Relaxed structures from a DFT study of the reaction O-H* + O-AlBr2* → (O)2AlBr* + HBr (later ligand exchange; following O-H* + AlBr3 → O-AlBr2* + HBr; the grafted Al is bonded to one O and two OH of the surface) on hydroxylated α-Al2O3(0001), with 15.3 bridging OH per nm²

They can include metastable forms and reference structures, such as a clean host or a free molecule. Learned potentials proposed many of the starting structures, and made any amorphous part.

A slab (Al50Br2H20O84), relaxed in r2SCAN+rVV10 with the first 35 atoms held:
156
Lattice="12.5758 0 0 -6.2879 10.891 0 0 0 22.5" pbc="T T F"
Al 0.001 0 6
Al 8.085 1.556 6
Al 3.594 3.112 6
Al -0.897 4.668 6
Al 7.187 6.224 6
Al 2.696 7.78 6
Al -1.796 9.335 6
O 11.002 0.59 6.137
O 1.299 1.069 6.137
O 3.871 1.453 6.137
O 6.511 2.146 6.137
O 9.383 2.625 6.137
O -0.621 3.009 6.137
O 2.019 3.702 6.137
O 4.892 4.181 6.137
O 7.464 4.565 6.137
O -2.472 5.258 6.137
O 0.401 5.737 6.137
O 2.972 6.121 6.137
O 5.612 6.814 6.137
O -4.091 7.293 6.137
O -1.519 7.677 6.137
O 1.121 8.369 6.137
O 3.994 8.848 6.137
O 6.565 9.233 6.137
O -3.37 9.925 6.137
O -0.498 10.404 6.137
O 2.074 10.789 6.137
Al 5.391 1.038 7.002
Al 0.899 2.594 7.002
Al 8.984 4.149 7.002
Al 4.492 5.705 7.002
Al 0.001 7.261 7.002
Al -4.49 8.817 7.002
Al 3.594 10.373 7.002
Al 2.696 0.52 7.281
Al 10.781 2.076 7.283
Al 6.288 3.63 7.28
Al 1.796 5.185 7.282
Al -2.692 6.742 7.282
Al 5.39 8.301 7.28
Al 0.897 9.854 7.279
O 4.276 0.062 8.278
O 6.79 0.555 8.27
O 9.6 0.933 8.278
O -0.217 1.623 8.281
O 2.296 2.117 8.276
O 5.105 2.489 8.275
O 7.866 3.181 8.286
O 10.381 3.672 8.279
O 0.614 4.044 8.279
O 3.377 4.736 8.281
O 5.891 5.233 8.281
O 8.695 5.599 8.284
O -1.115 6.287 8.281
O 1.4 6.779 8.274
O 4.209 7.158 8.282
O 6.966 7.846 8.285
O -3.094 8.337 8.278
O -0.284 8.709 8.274
O 2.486 9.401 8.28
O 4.994 9.894 8.283
O -4.773 10.269 8.276
Al 8.087 1.548 9.148
Al 7.187 6.227 9.146
Al 2.69 7.777 9.137
Al 0.006 0.008 9.152
Al 3.591 3.108 9.155
Al -0.895 4.666 9.159
Al -1.79 9.33 9.154
Al 5.377 1.027 9.605
Al 0.899 2.602 9.62
Al 8.98 4.15 9.615
Al 4.478 5.708 9.608
Al -0.003 7.254 9.616
Al -4.482 8.826 9.607
Al 3.595 10.375 9.616
O 6.701 2.017 10.438
O 4.713 4.084 10.449
O 1.309 8.271 10.438
O 8.365 0.12 10.463
O 11.186 0.479 10.473
O 1.113 0.969 10.468
O 3.864 1.68 10.451
O 9.194 2.521 10.467
O -0.625 3.233 10.469
O 2.207 3.598 10.473
O 7.435 4.799 10.484
O -2.296 5.147 10.469
O 0.215 5.625 10.468
O 2.972 6.352 10.471
O 5.777 6.703 10.499
O 8.295 7.186 10.46
O -1.522 7.899 10.461
O 3.822 8.735 10.484
O 6.573 9.467 10.454
O -3.184 9.815 10.466
O -0.682 10.296 10.461
Al 6.275 3.582 11.315
Al 2.703 0.525 11.399
Al 10.779 2.08 11.4
Al 1.807 5.177 11.439
Al -2.688 6.742 11.395
Al 5.424 8.326 11.357
Al 0.901 9.857 11.39
Al -0.019 0.035 11.728
Al 8.063 1.585 11.726
Al 3.564 3.147 11.737
Al -0.915 4.69 11.732
Al 7.179 6.269 11.716
Al 2.649 7.789 11.684
Al -1.815 9.357 11.727
O 5.135 2.684 12.509
O 6.937 0.453 12.595
O 9.596 1.111 12.574
O -0.432 1.543 12.633
O 2.452 1.997 12.609
O 7.634 3.146 12.577
O 10.515 3.566 12.6
H 8.403 3.741 12.604
O 0.613 4.217 12.592
O 3.201 4.67 12.613
O 8.687 5.769 12.572
O -1.33 6.213 12.623
O 1.516 6.688 12.557
H -0.576 6.827 12.642
O 6.768 7.789 12.603
O -2.95 8.225 12.598
H 7.516 8.41 12.647
O -0.27 8.885 12.559
O 2.288 9.305 12.606
O 5.14 9.761 12.605
H 3.018 9.945 12.64
O -4.773 10.437 12.571
O -2.217 10.877 12.619
H 4.821 0.602 12.654
H 0.315 2.165 12.676
O 5.995 5.226 12.748
O 4.217 7.292 12.686
H 6.488 4.75 13.443
H 5.542 9.504 13.44
H 7.255 0.208 13.466
H 9.772 1.32 13.491
H 2.804 1.769 13.473
H 5.312 2.833 13.452
H -1.723 3.314 13.463
H 0.801 4.45 13.503
H 8.855 5.987 13.489
H 1.715 6.607 13.503
H 4.146 7.884 13.455
H -2.603 7.963 13.453
H -0.083 9.075 13.478
H -4.597 10.684 13.479
Al 4.311 5.564 13.585
Br 5.181 4.061 15.359
Br 3.106 6.762 15.37

A slab (Al50BrH19O84), relaxed in r2SCAN+rVV10 with the first 35 atoms held:
154
Lattice="12.5758 0 0 -6.2879 10.891 0 0 0 22.5" pbc="T T F"
Al 0.001 0 6
Al 8.085 1.556 6
Al 3.594 3.112 6
Al -0.897 4.668 6
Al 7.187 6.224 6
Al 2.696 7.78 6
Al -1.796 9.335 6
O 11.002 0.59 6.137
O 1.299 1.069 6.137
O 3.871 1.453 6.137
O 6.511 2.146 6.137
O 9.383 2.625 6.137
O -0.621 3.009 6.137
O 2.019 3.702 6.137
O 4.892 4.181 6.137
O 7.464 4.565 6.137
O -2.472 5.258 6.137
O 0.401 5.737 6.137
O 2.972 6.121 6.137
O 5.612 6.814 6.137
O -4.091 7.293 6.137
O -1.519 7.677 6.137
O 1.121 8.369 6.137
O 3.994 8.848 6.137
O 6.565 9.233 6.137
O -3.37 9.925 6.137
O -0.498 10.404 6.137
O 2.074 10.789 6.137
Al 5.391 1.038 7.002
Al 0.899 2.594 7.002
Al 8.984 4.149 7.002
Al 4.492 5.705 7.002
Al 0.001 7.261 7.002
Al -4.49 8.817 7.002
Al 3.594 10.373 7.002
Al 2.694 0.519 7.281
Al 10.782 2.074 7.282
Al 6.288 3.63 7.277
Al 1.797 5.188 7.282
Al -2.692 6.744 7.281
Al 5.388 8.302 7.282
Al 0.899 9.853 7.28
O 4.275 0.065 8.281
O 6.789 0.558 8.274
O 9.6 0.935 8.278
O -0.215 1.622 8.283
O 2.298 2.114 8.278
O 5.106 2.49 8.28
O 7.867 3.18 8.286
O 10.382 3.673 8.28
O 0.617 4.044 8.279
O 3.381 4.731 8.279
O 5.892 5.227 8.277
O 8.697 5.599 8.282
O -1.115 6.288 8.281
O 1.398 6.784 8.274
O 4.21 7.156 8.281
O 6.967 7.846 8.282
O -3.094 8.339 8.276
O -0.284 8.712 8.276
O 2.48 9.403 8.278
O 4.993 9.896 8.278
O -4.777 10.268 8.282
Al 8.09 1.548 9.146
Al 7.184 6.227 9.135
Al -1.794 9.329 9.15
Al 12.574 0 9.162
Al 3.591 3.108 9.153
Al -0.89 4.667 9.154
Al 2.692 7.782 9.158
Al 5.379 1.028 9.604
Al 0.898 2.593 9.616
Al 8.99 4.151 9.609
Al 4.479 5.716 9.602
Al 0.007 7.26 9.614
Al -4.499 8.83 9.614
Al 3.595 10.373 9.616
O 6.699 2.022 10.45
O 2.955 6.343 10.445
O 8.362 0.128 10.463
O 11.186 0.482 10.47
O 1.115 0.965 10.473
O 3.872 1.684 10.466
O 9.194 2.525 10.47
O -0.622 3.233 10.465
O 2.211 3.591 10.466
O 4.721 4.086 10.463
O 7.457 4.796 10.48
O -2.289 5.147 10.47
O 0.216 5.627 10.467
O 5.798 6.691 10.485
O 8.315 7.189 10.451
O -1.515 7.901 10.461
O 1.307 8.265 10.461
O 3.805 8.745 10.462
O 6.557 9.454 10.472
O -3.185 9.816 10.468
O -0.683 10.3 10.463
Al 6.295 3.594 11.309
Al 2.698 0.523 11.396
Al 10.786 2.075 11.393
Al 1.811 5.187 11.405
Al -2.672 6.743 11.385
Al 5.364 8.297 11.434
Al 0.904 9.853 11.384
Al 12.553 0.01 11.741
Al 8.068 1.58 11.723
Al 3.559 3.15 11.737
Al -0.91 4.687 11.728
Al 7.214 6.292 11.684
Al 2.697 7.811 11.737
Al -1.817 9.358 11.72
O 5.135 2.716 12.542
O 6.929 0.466 12.61
H 4.845 0.581 12.636
O 9.598 1.12 12.576
O -0.424 1.541 12.631
O 2.455 2.001 12.618
O 7.642 3.14 12.599
O -2.048 3.563 12.605
H 8.418 3.729 12.613
O 0.628 4.212 12.568
O 3.203 4.684 12.594
O 8.7 5.768 12.574
O -1.316 6.213 12.623
O 1.528 6.689 12.58
H -0.564 6.83 12.632
O 4.212 7.346 12.594
O 6.78 7.772 12.612
O -2.939 8.219 12.603
O -0.278 8.891 12.569
O 2.262 9.336 12.617
O 5.116 9.786 12.596
O -4.761 10.434 12.571
O -2.213 10.879 12.626
H 0.33 2.154 12.653
O 6.045 5.185 12.706
H 7.506 8.416 12.659
H 3.029 9.931 12.658
Al 4.382 5.768 13.235
H 7.323 0.169 13.435
H -1.681 3.29 13.45
H 6.547 4.776 13.426
H -2.553 7.948 13.439
H 9.781 1.34 13.489
H 2.819 1.728 13.463
H 5.373 2.75 13.468
H 0.838 4.387 13.484
H 8.85 6.066 13.471
H 1.692 6.533 13.512
H -0.115 9.15 13.476
H 5.325 9.453 13.471
H -4.603 10.658 13.488
Br 4.494 5.557 15.534

A slab (Al50BrH19O84), relaxed in r2SCAN+rVV10 with the first 35 atoms held:
154
Lattice="12.5758 0 0 -6.2879 10.891 0 0 0 22.5" pbc="T T F"
Al 0.001 0 6
Al 8.085 1.556 6
Al 3.594 3.112 6
Al -0.897 4.668 6
Al 7.187 6.224 6
Al 2.696 7.78 6
Al -1.796 9.335 6
O 11.002 0.59 6.137
O 1.299 1.069 6.137
O 3.871 1.453 6.137
O 6.511 2.146 6.137
O 9.383 2.625 6.137
O -0.621 3.009 6.137
O 2.019 3.702 6.137
O 4.892 4.181 6.137
O 7.464 4.565 6.137
O -2.472 5.258 6.137
O 0.401 5.737 6.137
O 2.972 6.121 6.137
O 5.612 6.814 6.137
O -4.091 7.293 6.137
O -1.519 7.677 6.137
O 1.121 8.369 6.137
O 3.994 8.848 6.137
O 6.565 9.233 6.137
O -3.37 9.925 6.137
O -0.498 10.404 6.137
O 2.074 10.789 6.137
Al 5.391 1.038 7.002
Al 0.899 2.594 7.002
Al 8.984 4.149 7.002
Al 4.492 5.705 7.002
Al 0.001 7.261 7.002
Al -4.49 8.817 7.002
Al 3.594 10.373 7.002
Al 2.697 0.52 7.28
Al 10.779 2.077 7.282
Al 6.289 3.63 7.282
Al 1.796 5.185 7.28
Al -2.694 6.741 7.282
Al 5.392 8.298 7.278
Al 0.897 9.856 7.281
O 4.277 0.065 8.28
O 6.79 0.558 8.277
O 9.597 0.931 8.28
O -0.218 1.622 8.279
O 2.296 2.116 8.277
O 5.104 2.487 8.276
O 7.867 3.178 8.28
O 10.381 3.671 8.277
O 0.613 4.045 8.278
O 3.374 4.737 8.282
O 5.888 5.23 8.278
O 8.699 5.601 8.279
O -1.113 6.288 8.282
O 1.4 6.779 8.281
O 4.203 7.158 8.278
O 6.971 7.845 8.28
O -3.09 8.338 8.278
O -0.281 8.71 8.278
O 2.483 9.4 8.284
O 4.992 9.892 8.283
O -4.771 10.269 8.273
Al 0.008 0.005 9.144
Al 2.694 7.775 9.137
Al 8.081 1.558 9.154
Al 3.594 3.108 9.156
Al -0.899 4.664 9.157
Al 7.189 6.222 9.157
Al -1.789 9.337 9.153
Al 5.386 1.044 9.617
Al 0.894 2.598 9.614
Al 8.977 4.151 9.616
Al 4.486 5.693 9.602
Al -0.009 7.254 9.615
Al -4.476 8.812 9.602
Al 3.589 10.38 9.611
O 6.581 9.471 10.442
O 8.36 0.117 10.466
O 11.185 0.475 10.472
O 1.11 0.967 10.465
O 3.862 1.672 10.466
O 6.693 2.036 10.467
O 9.198 2.518 10.462
O -0.626 3.231 10.465
O 2.198 3.589 10.468
O 4.697 4.063 10.45
O 7.452 4.789 10.462
O -2.289 5.146 10.467
O 0.219 5.628 10.473
O 2.979 6.354 10.488
O 5.772 6.718 10.458
O 8.29 7.184 10.465
O -1.523 7.899 10.466
O 1.303 8.267 10.456
O 3.817 8.739 10.488
O -3.185 9.812 10.465
O -0.686 10.3 10.465
Al 5.444 8.328 11.31
Al 2.694 0.513 11.389
Al 10.775 2.078 11.392
Al 6.278 3.643 11.423
Al 1.803 5.166 11.419
Al -2.703 6.739 11.397
Al 0.89 9.864 11.39
Al 12.552 0.033 11.72
Al 8.061 1.586 11.721
Al 3.555 3.127 11.729
Al -0.925 4.691 11.731
Al 7.159 6.202 11.742
Al 2.637 7.807 11.687
Al -1.823 9.351 11.725
O 6.938 0.443 12.605
O 9.601 1.091 12.568
O -0.431 1.538 12.632
O 2.432 1.987 12.608
O 5.099 2.657 12.578
O 7.644 3.087 12.62
O -2.049 3.554 12.61
O 0.612 4.212 12.577
O 3.186 4.657 12.604
O 6.007 5.123 12.585
O 8.708 5.761 12.559
O -1.327 6.214 12.627
O 1.533 6.681 12.591
H -0.578 6.834 12.641
O 6.742 7.754 12.594
O -2.958 8.225 12.603
H 7.508 8.352 12.647
O -0.278 8.882 12.569
O 2.285 9.311 12.626
O 5.155 9.741 12.602
H 3.009 9.961 12.639
O -4.78 10.426 12.564
O -2.226 10.871 12.627
H 4.808 0.602 12.652
H 0.324 2.15 12.66
H 8.359 3.738 12.7
O 4.176 7.319 12.708
Al 4.494 5.579 13.235
H -1.668 3.28 13.448
H -2.603 7.939 13.447
H 5.624 9.467 13.396
H 7.304 0.187 13.454
H 9.758 1.359 13.473
H 2.812 1.727 13.45
H 5.374 2.845 13.477
H 0.81 4.398 13.495
H 8.838 5.924 13.492
H 1.754 6.5 13.507
H 4.229 7.911 13.47
H -0.127 9.145 13.477
H -4.601 10.675 13.47
Br 4.343 5.78 15.532

A slab (Al50BrH19O84), relaxed in r2SCAN+rVV10 with the first 35 atoms held:
154
Lattice="12.5758 0 0 -6.2879 10.891 0 0 0 22.5" pbc="T T F"
Al 0.001 0 6
Al 8.085 1.556 6
Al 3.594 3.112 6
Al -0.897 4.668 6
Al 7.187 6.224 6
Al 2.696 7.78 6
Al -1.796 9.335 6
O 11.002 0.59 6.137
O 1.299 1.069 6.137
O 3.871 1.453 6.137
O 6.511 2.146 6.137
O 9.383 2.625 6.137
O -0.621 3.009 6.137
O 2.019 3.702 6.137
O 4.892 4.181 6.137
O 7.464 4.565 6.137
O -2.472 5.258 6.137
O 0.401 5.737 6.137
O 2.972 6.121 6.137
O 5.612 6.814 6.137
O -4.091 7.293 6.137
O -1.519 7.677 6.137
O 1.121 8.369 6.137
O 3.994 8.848 6.137
O 6.565 9.233 6.137
O -3.37 9.925 6.137
O -0.498 10.404 6.137
O 2.074 10.789 6.137
Al 5.391 1.038 7.002
Al 0.899 2.594 7.002
Al 8.984 4.149 7.002
Al 4.492 5.705 7.002
Al 0.001 7.261 7.002
Al -4.49 8.817 7.002
Al 3.594 10.373 7.002
Al 2.696 0.52 7.28
Al 10.779 2.077 7.283
Al 6.289 3.631 7.281
Al 1.794 5.184 7.281
Al -2.694 6.74 7.282
Al 5.392 8.299 7.278
Al 0.898 9.856 7.282
O 4.278 0.065 8.28
O 6.791 0.56 8.281
O 9.596 0.93 8.281
O -0.218 1.621 8.278
O 2.296 2.115 8.275
O 5.105 2.487 8.277
O 7.864 3.178 8.279
O 10.379 3.67 8.278
O 0.612 4.044 8.278
O 3.374 4.736 8.282
O 5.887 5.23 8.279
O 8.696 5.601 8.275
O -1.11 6.289 8.28
O 1.402 6.779 8.281
O 4.205 7.157 8.28
O 6.969 7.844 8.28
O -3.089 8.338 8.278
O -0.279 8.712 8.278
O 2.484 9.4 8.287
O 4.992 9.891 8.283
O -4.771 10.268 8.272
Al 0.007 0.005 9.145
Al 2.695 7.775 9.139
Al 8.084 1.56 9.153
Al 3.591 3.106 9.15
Al -0.9 4.665 9.164
Al 7.19 6.222 9.156
Al -1.787 9.336 9.151
Al 5.385 1.044 9.616
Al 0.888 2.598 9.615
Al 8.979 4.15 9.614
Al 4.485 5.695 9.601
Al -0.005 7.25 9.614
Al -4.475 8.813 9.602
Al 3.593 10.378 9.614
O 4.698 4.061 10.449
O 6.583 9.469 10.441
O 8.361 0.112 10.473
O 11.181 0.475 10.472
O 1.111 0.964 10.458
O 3.861 1.672 10.464
O 6.69 2.034 10.482
O 9.18 2.513 10.461
O -0.629 3.231 10.463
O 2.197 3.59 10.464
O 7.453 4.788 10.46
O -2.292 5.16 10.452
O 0.22 5.627 10.473
O 2.98 6.351 10.491
O 5.774 6.709 10.467
O 8.292 7.184 10.463
O -1.517 7.906 10.46
O 1.306 8.264 10.458
O 3.821 8.734 10.491
O -3.184 9.813 10.464
O -0.683 10.304 10.469
Al 5.453 8.324 11.311
Al 2.688 0.511 11.389
Al 10.769 2.089 11.414
Al 6.272 3.644 11.402
Al 1.795 5.164 11.425
Al -2.691 6.748 11.385
Al 0.89 9.855 11.39
Al 12.547 0.041 11.718
Al 8.067 1.56 11.723
Al 3.542 3.123 11.718
Al -0.931 4.676 11.746
Al 7.177 6.187 11.745
Al 2.642 7.801 11.691
Al -1.822 9.357 11.724
O 6.953 0.43 12.633
O 9.597 1.1 12.595
O -0.444 1.537 12.617
O 2.426 1.985 12.603
O 5.084 2.655 12.588
O 7.692 3.113 12.567
O 10.517 3.552 12.598
H 9.614 3.907 12.614
O 0.611 4.205 12.568
O 3.193 4.655 12.6
O 6.026 5.101 12.599
O 8.735 5.77 12.566
O -1.32 6.221 12.614
O 1.533 6.679 12.591
H -0.562 6.828 12.627
O 6.749 7.739 12.596
O -2.952 8.23 12.603
O -0.277 8.883 12.569
O 2.292 9.306 12.63
O 5.159 9.733 12.599
O -4.784 10.425 12.562
O -2.228 10.873 12.628
H 4.802 0.607 12.659
H 0.282 2.177 12.69
O 4.178 7.311 12.721
H 7.512 8.341 12.654
H 3.018 9.953 12.651
Al 4.502 5.574 13.228
H 7.379 0.123 13.438
H 9.832 1.483 13.443
H 2.797 1.724 13.449
H -2.574 7.938 13.436
H 5.628 9.475 13.398
H 5.205 2.888 13.51
H 7.476 3.23 13.491
H 0.754 4.337 13.505
H 8.851 6.001 13.487
H 1.736 6.487 13.509
H 4.239 7.913 13.474
H -0.133 9.152 13.476
H -4.611 10.682 13.468
Br 4.413 5.692 15.534

A slab (Al50BrH19O84), relaxed in r2SCAN+rVV10 with the first 35 atoms held:
154
Lattice="12.5758 0 0 -6.2879 10.891 0 0 0 22.5" pbc="T T F"
Al 0.001 0 6
Al 8.085 1.556 6
Al 3.594 3.112 6
Al -0.897 4.668 6
Al 7.187 6.224 6
Al 2.696 7.78 6
Al -1.796 9.335 6
O 11.002 0.59 6.137
O 1.299 1.069 6.137
O 3.871 1.453 6.137
O 6.511 2.146 6.137
O 9.383 2.625 6.137
O -0.621 3.009 6.137
O 2.019 3.702 6.137
O 4.892 4.181 6.137
O 7.464 4.565 6.137
O -2.472 5.258 6.137
O 0.401 5.737 6.137
O 2.972 6.121 6.137
O 5.612 6.814 6.137
O -4.091 7.293 6.137
O -1.519 7.677 6.137
O 1.121 8.369 6.137
O 3.994 8.848 6.137
O 6.565 9.233 6.137
O -3.37 9.925 6.137
O -0.498 10.404 6.137
O 2.074 10.789 6.137
Al 5.391 1.038 7.002
Al 0.899 2.594 7.002
Al 8.984 4.149 7.002
Al 4.492 5.705 7.002
Al 0.001 7.261 7.002
Al -4.49 8.817 7.002
Al 3.594 10.373 7.002
Al 2.694 0.519 7.282
Al 10.783 2.074 7.282
Al 6.287 3.632 7.277
Al 1.798 5.188 7.282
Al -2.692 6.743 7.281
Al 5.389 8.301 7.282
Al 0.899 9.852 7.279
O 4.275 0.064 8.281
O 6.788 0.558 8.277
O 9.598 0.935 8.279
O -0.214 1.62 8.283
O 2.301 2.112 8.279
O 5.106 2.489 8.281
O 7.867 3.18 8.286
O 10.383 3.672 8.278
O 0.619 4.043 8.278
O 3.38 4.732 8.277
O 5.893 5.23 8.276
O 8.698 5.598 8.281
O -1.113 6.286 8.281
O 1.397 6.785 8.273
O 4.21 7.159 8.28
O 6.968 7.846 8.283
O -3.094 8.338 8.275
O -0.285 8.713 8.276
O 2.477 9.405 8.28
O 4.992 9.897 8.278
O -4.776 10.267 8.282
Al 8.089 1.551 9.143
Al 7.184 6.227 9.141
Al -1.797 9.328 9.146
Al 3.592 3.112 9.157
Al -0.887 4.664 9.154
Al 2.691 7.782 9.16
Al 6.287 10.89 9.163
Al 5.379 1.029 9.601
Al 0.905 2.59 9.618
Al 8.992 4.153 9.606
Al 4.479 5.722 9.603
Al 0.008 7.255 9.613
Al -4.502 8.826 9.615
Al 3.593 10.374 9.617
O 2.953 6.347 10.44
O 8.354 0.133 10.471
O 11.185 0.482 10.471
O 1.118 0.963 10.476
O 3.88 1.674 10.474
O 6.695 2.027 10.456
O 9.2 2.523 10.463
O -0.617 3.23 10.464
O 2.219 3.583 10.466
O 4.722 4.092 10.455
O 7.459 4.802 10.474
O -2.283 5.141 10.467
O 0.221 5.624 10.467
O 5.8 6.693 10.487
O 8.315 7.187 10.453
O -1.517 7.894 10.459
O 1.304 8.265 10.459
O 3.8 8.751 10.463
O 6.556 9.455 10.472
O -3.186 9.81 10.468
O -0.688 10.3 10.468
Al 6.295 3.616 11.301
Al 2.702 0.52 11.4
Al 10.792 2.072 11.393
Al 1.823 5.182 11.404
Al -2.672 6.728 11.386
Al 5.361 8.296 11.437
Al 0.896 9.852 11.372
Al 12.555 0.006 11.742
Al 8.079 1.597 11.713
Al 3.583 3.141 11.746
Al -0.9 4.681 11.727
Al 7.214 6.296 11.699
Al 2.693 7.816 11.741
Al -1.83 9.326 11.714
H 4.903 0.429 12.645
O 6.883 0.522 12.622
O 9.591 1.118 12.578
O -0.422 1.538 12.631
O 2.482 1.992 12.624
O 5.159 2.837 12.602
O 7.661 3.156 12.578
O -2.042 3.559 12.602
H 8.435 3.747 12.595
O 0.637 4.206 12.567
O 3.211 4.686 12.579
O 8.708 5.758 12.566
O -1.309 6.205 12.621
O 1.528 6.69 12.586
H -0.55 6.813 12.628
O 4.208 7.348 12.586
O 6.782 7.783 12.612
O -2.944 8.198 12.602
O -0.276 8.902 12.558
O 2.244 9.356 12.612
O 5.113 9.788 12.596
O -4.758 10.434 12.574
O -2.22 10.837 12.642
H 0.327 2.156 12.654
O 6.047 5.21 12.72
H 7.505 8.43 12.656
H 3.013 9.949 12.657
H 5.564 2.045 12.963
Al 4.379 5.769 13.248
H 6.493 4.682 13.401
H -2.574 7.935 13.447
H 7.265 0.215 13.451
H 9.772 1.346 13.489
H 2.841 1.745 13.48
H -1.683 3.291 13.451
H 0.851 4.381 13.483
H 8.859 6.023 13.473
H 1.719 6.522 13.512
H -0.089 9.08 13.478
H 5.317 9.454 13.472
H -4.606 10.661 13.491
Br 4.369 5.693 15.549
